DFT results

r²SCAN, initial state alone run on V4AlC3 MAX phase (P63/mmc), element: C finished: average C 1s binding energy in the initial-state approximation = 283.86 eV, range of initial-state C 1s binding energies across sites = 0.02 eV